Calculations on a Ga atom (neighbours O at 1.83, 1.83, 1.86 and 1.88 Å; nearest metal Ga at 2.97 Å; 3.51 Å from the defect) at interstitial H (charge +1; as a hydroxyl; nearest metals In at 2.6 Å, Zn at 2.6 Å, Ga at 2.7 Å, In at 2.8 Å and Zn at 2.8 Å) in amorphous InGaZnO4 of low density (5.24 g/cm³) with LAK on r2SCAN geometries (remark: such values missed their lab check; a learned potential made the glass) yield a quadrupole coupling C_Q of ⁷¹Ga of 7.0 MHz and a field-gradient asymmetry η of 0.58.
With r²SCAN, we obtain for a Ga atom (neighbours O at 1.93, 1.94, 2.00 and 2.05 Å; H at 1.65 Å; nearest metal Ga at 2.96 Å; 1.65 Å from the defect) at an O vacancy holding one H (charge +1; as H on metal; the missing O was bonded to 3 Ga; nearest metals Ga at 1.7 Å, Ga at 1.8 Å, Ga at 2.4 Å, Ga at 3.0 Å and Ga at 3.1 Å) in amorphous form of Ga₂O₃ (remark: such values missed their lab check; a learned potential made the glass; includes a lasting rearrangement of the glass) a quadrupole coupling C_Q of ⁷¹Ga of 27.4 MHz and a field-gradient asymmetry η of 0.40.
Calculations on a Ga atom (bonded to 4 O; 2.98 Å from the defect) at interstitial H (charge -1; as H on metal; nearest metals Zn at 1.7 Å, Zn at 1.7 Å, Ga at 2.8 Å, Ga at 3.0 Å and Ga at 3.4 Å) in a-In–Ga–Zn–O with cation ratio In:Ga:Zn = 1:3:2 with LAK on r2SCAN geometries (remark: such values missed their lab check; a learned potential made the glass; usually not the lowest form at this charge; the sign means little, as η is near 1) yield a quadrupole coupling C_Q of ⁷¹Ga of 9.4 MHz.
With r²SCAN, we obtain for a Ga atom (bonded to 4 O; 3.96 Å from the defect) at interstitial H (charge +1; as a hydroxyl; nearest metals Ga at 2.5 Å, Zn at 2.6 Å, Ga at 2.8 Å, Ga at 3.4 Å and Zn at 3.5 Å) in amorphous Ga-Zn-O with Ga:Zn = 5:1 (remark: such values missed their lab check; a learned potential made the glass; includes a lasting rearrangement of the glass) a quadrupole coupling C_Q of ⁷¹Ga of 20.5 MHz and a field-gradient asymmetry η of 0.35.